Computed values

## SnZn2Ge2O8 in C2/m, no. 12
N12-SX results
remark: doubtful: it includes the strain energy of another functional's geometry
mixing enthalpy with respect to C2/m Zn2Ge3O8 and C2/m Zn2Sn3O8: 30.23 meV/atom